Simulation summary

We ran r2SCAN+rVV10 on a (10$\bar{1}$7)-oriented potassium lanthanum sulfide surface (R$\bar{3}$m) and found that its surface energy γ is 0.56 J/m2.